{"compound": "1T-VSe2", "system": "-1.6% biaxial strain in the (0001) plane", "method": "HSE06+D3(BJ)", "theoretical electronic band gap [eV]": 0.00}
{"compound": "Sr2CdPSb", "space_group": "Cmc21, no. 36", "method": "PET-OMat-S (machine-learned potential)", "wavenumber of the lowest-lying optical phonon at the Brillouin zone centre (negative if imaginary) [1/cm]": 32.04}
{"compound": "RbMgSbBr6", "space_group": "P312, no. 149", "method": "r2SCAN", "heat of formation [eV/atom]": -1.44}
{"compound": "Nb2PdSi2", "space_group": "Immm, no. 71", "system": "+1.5% uniaxial strain along [100]", "method": "WC", "atomic volume [Å^3/atom]": 15.2}
{"compound": "Ca6S5Se", "space_group": "C2/m, no. 12", "method": "LDA", "atomic volume [Å^3/atom]": 22.3}
{"compound": "Ni3In2Se2", "space_group": "R-3m, no. 166", "system": "-0.75% biaxial strain in the (11-20) plane", "method": "r2SCAN", "wavenumber of the lowest-lying optical phonon at the Brillouin zone centre (negative if imaginary) [1/cm]": 78.22}
{"compound": "Ba2AlAsO6", "space_group": "Fm-3m", "method": "PBEsol", "average electron effective mass [m_0]": 0.17}
{"compound": "Ni4NbV3", "space_group": "I4/mmm", "method": "PBEsol", "N(E) within ~0.2 eV of E_F [states/eV per atom]": 0.955, "G_H [GPa]": 81.04, "polycrystalline Young's modulus (Hill) [GPa]": 216.6, "elastic stiffness c11 [GPa]": 373.8, "elastic stiffness c12 [GPa]": 114.1, "elastic stiffness c13 [GPa]": 163.3}